Calculated properties

monoclinic K2DyBiS4 [P2/m]
functional: HSE06
remark: 4f levels left out
theoretical band gap including spin-orbit coupling: 2.32 eV
theoretical minimum direct band gap with spin-orbit coupling: 2.41 eV

monoclinic Y2MgIrO6 [P2_1/c]
functional: r2SCAN
theoretical band gap including spin-orbit coupling: 0.44 eV

K3Y3PuS8 [R-3m]
functional: r2SCAN+rVV10
theoretical band gap including spin-orbit coupling: 0.65 eV

Cu2CrSe4 [I-42m]
functional: GW (G₀W₀@HSE06)
theoretical band gap including spin-orbit coupling: 0.73 eV